First-principles data

Crystal & Symmetry & Case & Theory & Remark & Elastic strain energy [meV/atom] \\
\hline
PtNi$_{3}$Ge$_{4}$ & Pmc2$_{1}$, orthorhombic & [100] axis strained uniaxially by +4.5% & WC & doubtful & 7.425 \\